Compound & Symmetry & Functional & Theoretical band gap [eV] \\
\hline
SrAgSn & P$\bar{6}$2m, no. 189 & r2SCAN & 0.00 \\